Simulation summary

Calculations on a neutral H interstitial in Ba3AgSb2O9 in P-3m1 (45-atom cell) with AM05 (remark: doubtful: a missing or small moment may come from starting with too little spin, or none) yield a DOS within ~0.4 eV of E_F of 0.204 states/eV per atom.
Calculations on the (110) surface of Zr3Pd2In in P4/mmm (8.9 Å film) with r2SCAN+rVV10 yield a vacuum work function of 3.92 eV.
With r²SCAN, we obtain for a neutral cadmium monovacancy in Cs2CdS2 in Ibam (50-atom supercell) an average outward displacement of the defect's nearest neighbors of 0.260 Å and a maximum host-atom displacement of 0.381 Å.
Calculations on the (100) surface of MnPd4Cu4 in I4/mmm (7.9 Å film) with HISS yield a DOS within ~0.2 eV of E_F of 0.223 states/eV per atom, a spin polarization near the Fermi level of -14.76 % and a maximum local spin moment of 4.410 Bohr magnetons.